1. tetragonal Mg₅In₂Ga (I4/mmm, #139): r²SCAN volume-specific absorption cross-section σ_abs/V of a small sphere in H₂O (400–700 nm) 6.0 μm²/μm³, volume-specific absorption cross-section σ_abs/V of a small sphere in H₂O (700–1350 nm) 1.9 μm²/μm³
2. tetragonal Ni₂Rh₉Pt (P4/mmm, #123): r²SCAN N(E_F) 1.11 per eV per atom
3. monoclinic Rb₂SrPaS₄ (P2/m, #10): r2SCAN+rVV10 effective density of states in the valence band at 300 K 5.7e+20 cm⁻³, splitting between the top valence band and the next same-spin band 2.15 eV, separation of the valence-band edges of the two spin channels 2.02 eV
4. rhombohedral BaPH (R3m, #160): r²SCAN non-SOC r2SCAN band gap 1.08 eV
5. Sc4Co3Zn (P4/mmm): r²SCAN ΔH_f -0.3 eV/atom
6. tetragonal SrScPd₂Al (I4̄m2, #119): r²SCAN interband contribution to ε_2 at 0.5 eV 68, interband contribution to ε_2 at 0.75 eV 24, interband contribution to ε_2 at 1 eV 23, interband contribution to ε_2 at 1.25 eV 23, interband contribution to ε_2 at 1.5 eV 16, interband contribution to ε_2 at 2 eV 14
7. rhombohedral K₃Bi₃SnO₈ (R3̄m, #166): r²SCAN in-plane (ab) electron effective mass 0.39 mₑ, electron effective mass along c 2.1 mₑ
8. monoclinic K₂ThMo₃O₁₂ (C2/c, #15): r²SCAN ΔH_f -2.6 eV/atom
9. rhombohedral BaSeF₆ (R3̄m, #166): r²SCAN main component V_zz of the EFG tensor at F 13.0 ×10²¹ V/m², electric field gradient asymmetry η at the fluorine nucleus 0.27
10. monoclinic Na₂TiSe₃ (P2₁/m, #11): r²SCAN electron DOS effective mass 4.7 mₑ, effective density of states in the conduction band at 300 K 2.6e+20 cm⁻³, CB1–CB2 separation 0.05 eV, m_h 0.87 mₑ, valence band DOS mass 1.4 mₑ, effective density of states in the valence band at 300 K 4.3e+19 cm⁻³
11. orthorhombic Cu₆AgGa₆ (Immm, #71): r²SCAN color coordinate L* 88, colour parameter a* 1, color parameter b* 1, chroma in the CIE L*a*b* colour space 1
12. orthorhombic Y₂InAl (Amm2, #38): r²SCAN modulus of the aluminum nuclear quadrupole coupling e²Qq/h 3.26 MHz, highest-frequency Al NQR line 0.944 MHz
13. AgScSeS (Cm): r²SCAN main component V_zz of the EFG tensor at Ag 4.89 ×10²¹ V/m², electric field gradient asymmetry η at the silver nucleus 0.23, main component V_zz of the EFG tensor at Sc -0.199 ×10²¹ V/m², electric field gradient asymmetry η at the scandium nucleus 0.96, modulus of the scandium nuclear quadrupole coupling e²Qq/h 1.06 MHz, highest-frequency Sc NQR line 0.204 MHz
14. hexagonal SrPd₃Tl₂ (P6/mmm, #191): r²SCAN average Bader volume of Sr 20.4 Å3, average Bader volume of Pd 22.2 Å3, average Bader volume of Tl 22.3 Å3
15. orthorhombic YNiZn₂ (Cmcm, #63): r²SCAN average net Bader charge per Y atom 1.60 e, average net Bader charge per Ni atom -0.87 e, average net Bader charge per Zn atom -0.37 e
16. monoclinic Cr₂V₄O₁₃ (P2₁/c, #14): r2SCAN+U hole mass along the a-axis 5.4 mₑ, effective mass of holes in the b direction 8.6 mₑ
17. Ba8Ta7O24 (P3m1): r²SCAN density of states at the Fermi energy including spin-orbit interaction 0.11 per eV per atom
18. monoclinic Tl₂Co₃RuF₁₂ (C2/m, #12): r2SCAN+U magnetic moment per atom 0.1 μ_B/atom
19. Cs2TlPu3O12 (C2/m): r2SCAN+U volume 18 A^3/atom
20. tetragonal VCrNi₁₄ (P4/mmm, #123): r²SCAN main component V_zz of the EFG tensor at V -0.18 ×10²¹ V/m², electric field gradient asymmetry η at the vanadium nucleus 0.00, modulus of the vanadium nuclear quadrupole coupling e²Qq/h 0.225 MHz, highest-frequency V NQR line 0.048 MHz, main component V_zz of the EFG tensor at Cr 1.08 ×10²¹ V/m², electric field gradient asymmetry η at the chromium nucleus 0.00
21. KCa(CO3)F (P-6m2): r²SCAN electron DOS effective mass 0.62 mₑ, effective density of states in the conduction band at 300 K 1.2e+19 cm⁻³, CB1–CB2 separation 1.53 eV, m_h 1.6 mₑ, valence band DOS mass 4.4 mₑ, effective density of states in the valence band at 300 K 2.3e+20 cm⁻³
22. triclinic C₄H₅N₃S (P1̄, #2): r2SCAN+rVV10 effective electron mass along a direction 19° from [010] 0.97 mₑ, m_e* at 21° from [101̄] 3.7 mₑ, m_e* at 11° from [101] 8.4 mₑ
23. rhombohedral Sr₃RuO₆ (R3̄, #148): r²SCAN fractional change in magnetic moment per fractional change in volume 0.06, K 98.9 GPa
24. orthorhombic MgAlVO₄ (Imma, #74): r2SCAN+U average Bader volume of Mg 4.3 Å3, average Bader volume of Al 3.7 Å3, average Bader volume of V 7.7 Å3, average Bader volume of O 13.4 Å3